Computed values

Calculations on a neutral Ti vacancy (site 1 of 2) in ordered Ta1.5Nb0.5TiC3 (space group P3m1, #156) (48-atom host supercell, chemical potentials taken from the elemental phases) with DFT-HSE06 (remark: doubtful: it includes the strain energy of another functional's geometry) yield a formation energy E_f of 7.06 eV. With HSE06+D3(BJ), we obtain for a free-standing 2D crystal of Mo2 S5 Se1 Ti1 (space group Cm, #8) (1L nanosheet) a calculated VBM–CBM gap of 0.62 eV. With MACE-MPA-0 (machine-learned potential), we obtain for the (010) surface plane of P1 Rh1 Ta1 (space group Pnma, #62) (7.5 Å thick) a surface energy γ of 1.94 J m⁻². Calculations on Al4 Pd5 Ta1 (space group P4/mmm, #123) with PET-OMat-S (machine-learned potential) yield a ΔE_f of -0.74 eV atom⁻¹. Calculations on Sb-site Bi in Hg1 Sb2 (space group P-3m1, #164) (with 8.33% bismuth) with r2SCAN+SOC yield a density of electronic states g(E) within roughly 0.4 eV on either side of the Fermi level of 0.326 states/eV per atom. Calculations on the (11-20) surface of Hf2GaN (space group R-3m) (7.9 Å film) with DFT-r2SCAN yield a density of electronic states g(E) within roughly 0.2 eV on either side of the Fermi level of 0.473 states/eV per atom. Calculations on a film with its surfaces parallel to the (0001) planes of Sc3 Zr1 (≈8 Å thick, Sc → Hf substitution at the outermost Sc sites) with HSE12s yield a calculated VBM–CBM gap of 0.00 eV. With DFT (LDA), we obtain for S-site Se in ordered Mg0.75Cd0.25S (space group P-43m, #215) (on 1 of 16 sublattice sites) an energy of substitution of 0.51 eV. Calculations on neutral O at an interstitial site in Ag4 Pd1 Sr1 (space group F-43m, #216) (24-atom host supercell, chemical potentials taken from the elemental phases) with DFT-PBEsol yield a formation energy E_f of -1.46 eV. Calculations on Ag substituting for Mg in MgCd2ZnTe4 (space group P1) (1 in 4) with DFT-r2SCAN yield a lattice parameter a of 6.429 Å, a cell parameter along the b axis of 7.829 Å, a c of 11.98 Å, an average distance from the impurity site to the 4 nearest atoms of 2.769 Å and a ΔV_atom/V_atom of -0.499 %. Calculations on the (0001) surface plane of In3 Rh2 (space group P-3m1, #164) (21.9 Å thick) with DFT-HSE06 yield a calculated VBM–CBM gap of 0.00 eV. With DFT-PBEsol, we obtain for a Cu substitutional in hexagonal close-packed ruthenium metal (2.78% Cu-doped, under +1.6% (0001) epitaxial strain) a lattice parameter a of 2.732 Å, a c of 4.208 Å, an average distance from the impurity site to the 12 nearest atoms of 2.699 Å and a ΔV_atom/V_atom of -0.026 %. With DFT-PBEsol, we obtain for Cd-site Ag in chalcopyrite cadmium tin diarsenide (on 1 of 8 sublattice sites) (remark: doubtful: the k-mesh, or the interpolation on it, may be too coarse) a lattice parameter a of 6.117 Å and a c of 11.90 Å. Calculations on a free-standing 2D crystal of ordered AgBr0.5Cl1.5 (space group Pm, #6) (N = 5 layers) with r2SCAN+D3(BJ) yield a cleavage energy of 0.29 J m⁻². Calculations on Ca2SCl2 (space group R-3m) with DFT-PBEsol yield a calculated VBM–CBM gap of 3.60 eV. Calculations on the (100) surface plane of Cl4 Cs2 I2 Nb1 (space group I4/mmm, #139) (3.9 Å thick) with DFT-PBEsol yield a surface energy γ of 0.10 J m⁻². Calculations on Ca1 H1 N1 Sr1 (space group Imma, #74) with DFT-PBEsol yield a Hill-averaged shear modulus G_H of 38.46 GPa, an isotropic Young's modulus in the Voigt–Reuss–Hill (VRH) scheme of 92.76 GPa, an alloy formation enthalpy from the Fd-3m parent compounds Sr2NH and Ca2NH of 20.49 meV per atom, a Poisson's ratio (Voigt–Reuss–Hill average) of 0.206, a longitudinal sound speed in the polycrystalline material of 5.520 km s⁻¹ and a shear sound speed (polycrystalline) of 3.359 km s⁻¹. Calculations on a neutral Cs vacancy (site 1 of 2) in Cs1 F4 Fe1 (space group P4/nmm, #129) (supercell size: 24 atoms) with DFT-PBEsol (remark: not the ground state; doubtful: the moment doesn't fit the electron count, so bands are partly filled on this k-mesh) yield a calculated gap between the highest occupied and lowest unoccupied levels of 0.000 eV. With rev-vdW-DF2, we obtain for Se-site Bi in 2H-niobium(IV) selenide (on 1 of 36 sublattice sites) (remark: doubtful: it includes the strain energy of another functional's geometry) an energy of substitution of 1.76 eV. With WC, we obtain for BaZn2Al5 (space group Immm) a density of electronic states g(E) within roughly 0.4 eV on either side of the Fermi level of 0.310 states/eV per atom. Calculations on bismuth selenide chloride (BiSeCl) (space group Pnma, #62) with MACE-MPA-0 (machine-learned potential) yield a ΔE_f of -0.74 eV atom⁻¹. Calculations on W substituting for Nb (next to 3 C and 3 N) in Zr3Nb2CN4 (space group Cm) (1 in 6) with HSE12s yield a density of electronic states g(E) within roughly 0.4 eV on either side of the Fermi level of 0.271 states/eV per atom. With DFT (LDA), we obtain for Cl6 Cs2 Hg1 Pd1 (space group I4/mmm, #139) a calculated min. direct gap of 1.475 eV. With DFT-PBEsol, we obtain for the (001) surface plane of Br4 K2 Sn1 (space group C2/m, #12) (15.7 Å thick) a surface energy γ of 0.13 J m⁻². Calculations on a film with its surfaces parallel to the (001) planes of Pd2 Te1 (≈12 Å thick, Pd → Pt substitution at the outermost Pd sites) with SCAN+rVV10 yield a calculated VBM–CBM gap of 0.00 eV. With DFT-PBEsol, we obtain for Fe1 Ge2 La1 (space group P2_1/m, #11) a density of electronic states g(E) within roughly 0.4 eV on either side of the Fermi level of 0.605 states/eV per atom. With DFT-r2SCAN, we obtain for Se-site Sb (site 1 of 3) in Be2 Se3 Zn1 (space group Cc, #9) (on 1 of 18 sublattice sites) a lattice parameter a of 6.585 Å, a cell parameter along the b axis of 11.41 Å, a c of 6.505 Å, an average distance from the impurity site to the 4 nearest atoms of 2.475 Å and a ΔV_atom/V_atom of 1.593 %. Calculations on Al2 Se1 Te3 Zn1 (space group P1, #1) with DFT-HSE06 yield a ΔE_f of -0.69 eV atom⁻¹. With DFT-HSE06, we obtain for the (001) surface plane of Ag1 Sc1 Se2 (space group P2_12_12_1, #19) (13.1 Å thick) an EA of 4.66 eV. Calculations on a neutral Ga vacancy in Ga3 Ni1 Sc3 Si2 (space group P31m, #157) (27-atom host supercell, chemical potentials taken from the elemental phases) with DFT (LDA) (remark: doubtful: it includes the strain energy of another functional's geometry) yield a formation energy E_f of 1.75 eV. With DFT-r2SCAN, we obtain for Zn8SeTe7 (space group Pmm2) a median ħω of optical transitions of 4.948 eV. With vdW-DF3-opt1, we obtain for Al1 Ca1 Ir2 Zr1 (space group I-4m2, #119) a density of electronic states g(E) within roughly 0.2 eV on either side of the Fermi level of 0.510 states/eV per atom.